Ti5Ca3SbO12 (Cm), middle pair by PET-OMAD-S (machine-learned potential) (remark: doubtful) → pairwise interaction energy ΔE_int (positive = repulsive) 0.436 eV
ordered GeS0.25Se0.75 (P21/m) by GW (G₀W₀@r²SCAN) → calculated E_g^dir 1.452 eV